Computed values

* Al0.25Ga0.75N grown pseudomorphically on GaN(0001), Al atom (bonded to 4 N at 1.89 to 1.91 Å; 3.4 Å from the defect's centre; 4.2 Å into the Al0.25Ga0.75N from the interface at the Ga face (0001) of GaN) at interstitial H (charge +1; 5.4 Å into the Al0.25Ga0.75N from the interface at the Ga face (0001) of GaN) in a stack: HSE06 ΔSCF (remark: atoms' shifts narrowly missed their lab check; one small model of the interface; the alloy is an ordered stand-in; the frozen core made Al's shifts 12% off in test molecules) core-level Al 2p binding-energy shift (relative to the same atom without the defect) 0.38 eV
* gaseous AlHBr2, name: dibromohydridoaluminium: B2GP-PLYP-D3(BJ)//ωB97X-D3(BJ) vertical ionization energy 10.78 eV, adiabatic ionization energy 10.29 eV